Calculated properties

When the etch step (*O)2SiF2 + HF(g) + H2O(g) → (*O)SiF3 + *OH + H2O(g) (HF breaking the Si-O back bond, with H2O as the proton's relay) on a-SiO₂ surface at a coverage of 4.1 F nm⁻² (Si site with initial bond lengths Si-F 1.56, 1.58 Å and Si-O 1.60, 1.61 Å, breaking the 1.61 Å bond, 1.45 nm² cell) is calculated with r²SCAN+rVV10 (remark: not checked against measurements; one patch of a glass that a learned potential made; one site of one small amorphous model; the surface is metastable, as it has a lower form), the combined adsorption energy E_ads of both molecules in the pre-reaction complex (negative if favourable) is -1.15 eV, the ΔE_rxn with reactants and products at infinite separation is -0.39 eV, the energy of the adsorbed products relative to the separated reactants is -1.03 eV and the desorption energy E_des of the volatile product is 0.64 eV.
When the etch step (*Si)2(*SiH)SiH + HF(g) + H2O(g) → (*Si)2(*SiH)SiF + H2(g) + H2O(g) (HF replacing H, with H2O as the proton's relay) on mono-H-terminated Si(100)-(2×1) (one H bonded to each dimer atom) (cell area 1.18 nm²) is calculated with HSE06-D3(BJ)//r²SCAN+rVV10 (remark: not checked against measurements), the combined adsorption energy of the two reactant molecules before reaction (negative = exothermic) is -0.66 eV, the ΔE (separated reactants → separated products) is -0.85 eV, the reaction energy before product desorption, relative to the separated reactants is -1.23 eV and the E_des of both gaseous products is 0.38 eV.